Simulation summary

Crystal, Symmetry, Case, Method, Remark, Electron affinity [eV]
AgBa2LiP2, "P-6m2, No. 187", "(11-20) facet, 4.4 Å thick layer", r²SCAN+D3(BJ)-ATM+SOC, -, 1.8
Cd4S3Te, "Cm, No. 8", "(010) facet, 10.6 Å thick layer", vdW-DF3-opt1, -, 4.5
AuK2Cs3As2, "R-3m, No. 166", "(11-20) facet, 14.9 Å thick layer", N12, -, 1.7
SrCuInSe3, P21/m, "(010) surface, 8.1 Å film", r²SCAN+D3(BJ)-ATM, -, 3.5
RbCl3, P-1, "(100) surface, 5.5 Å film", DFT-LDA, -, 4.6
GaSF, "P3m1, No. 156", "freestanding sheet, 2 ML", PBEsol+D3+SOC, doubtful, 3.6
Ge3Si, "Pmm2, No. 25", "(010) facet, slab thickness 19.5 Å, H-passivated", mBEEF, -, 4.0
ZnMoO4, P2/c, "(001) surface, 9.7 Å film", GGA-PBEsol, -, 5.0
Sn2SrSe3, -, "(010)-cut slab, slab thickness of about 11 Å, indexed in the ordered cell, Se atoms nearest the surface replaced with Te", GGA-PBEsol, -, 3.9
Sc2CSe, "R3m, No. 160", "(11-20) facet, 5.6 Å thick layer", HLE17, -, 3.4
Cd3Mg2S2Se3, "Cm, No. 8", "(010) facet, 4.2 Å thick layer", GGA-PBEsol, -, 3.6
SnCu2Br6, "R-3, No. 148", "freestanding sheet, 3 ML", DFT-LDA, -, 5.7
LaSeO3F, "P21/m, No. 11", "(001) facet, 20.1 Å thick layer", HISS, -, 0.8
SrTiF6, R-3m, "(11-20) surface, 7.2 Å film", DFT-LDA, -, 4.7
ZrTeHI, -, freestanding sheet, GGA-PBEsol, doubtful, 2.7
β-sodium azide, -, "(10-10) facet, 7.4 Å thick layer", GGA-PBEsol, -, 2.6
SrH2S2, P-3m1, "sheet, 1 layer", HSEsol, -, 1.1
AuAgCs2Cl2Br4, "I4/mmm, No. 139", "(100) facet, 11.3 Å thick layer", r²SCAN, -, 5.3
Al2BAs3, "I-4m2, No. 119", "(100) facet, 7.5 Å thick layer", GGA-PBEsol, -, 4.7
HNiOCl, "R3m, No. 160", "(010) facet, 4.9 Å thick layer", HSE, -, 3.9
CdO (cadmium oxide), "P63/mmc, No. 194", "(0001) facet, 9.5 Å thick layer", r²SCAN+D4+SOC, -, 4.7
Li4OBr2, "I4/mmm, No. 139", "(100) facet, 3.9 Å thick layer", rMS-RPBEl, -, 1.3
NbCuK2Se4, "Fddd, No. 70", "(100) facet, 5.7 Å thick layer", HSE, -, 3.2
Bi3AgO4Br2, "Amm2, No. 38", "(110) facet, 3.9 Å thick layer", vdW-DF3-opt1, -, 4.0